## O12 Sr4 Ti3 Zr1 in Pmmm, orthorhombic, at 2 GPa
DFT (PBEsol) results
m<sub>h</sub>* (harmonic average over directions): 1.250 m_0

## Co1 Ni1 Pd1 Pt1 in Pm, monoclinic, (001) plane strained biaxially by +0.5%
PET-OMat-S (machine-learned potential) results
strain energy: 0.475 meV per atom
mean in-plane stress σ<sub>∥</sub> (positive = tensile): 1.129 GPa

## Ag3 Li4 Nb1 O8 in C2/m, monoclinic
r2SCAN meta-GGA results
density of states N(E) averaged over approximately E<sub>F</sub> ± 0.4 eV: 0.292 states/eV per atom

## Ge1 Si9 in R3m, rhombohedral, in the SnSi<sub>9</sub> lattice
DFT (PBE) results
calculated lowest direct band-gap energy E<sub>dir</sub>: 1.196 eV

## Ru2 Ta1 Ti1 in P4/mmm, tetragonal, (001) plane strained biaxially by -1%
DFT (PBE) results
Fermi velocity averaged over the Fermi surface: 3.496 10⁵ m/s

## Re4 S1 Te7 in Cm, monoclinic
PET-OMat-S (machine-learned potential) results
remark: doubtful: it includes the strain energy of another functional's geometry
formation energy from the elements: 0.0 eV/atom

## cubic PbTiO<sub>3</sub> in Pm-3m, cubic, optimization started from an orthorhombic Pmmm cell
PBE0 results
remark: doubtful: it includes the strain energy of another functional's geometry
energy relative to the P4mm phase: 31.97 meV per atom

## HfZr3S8 in P-42m, at 6 GPa
RPBE results
calculated VBM–CBM gap: 0.9 eV